First-principles data

Ti3Mo3CN2 (P31m), on the lattice of Zr3Ti3CN2; BEEF-vdW; near-Fermi-level density of states (DOS, window half-width ≈ 0.2 eV) 0.454 states/eV per atom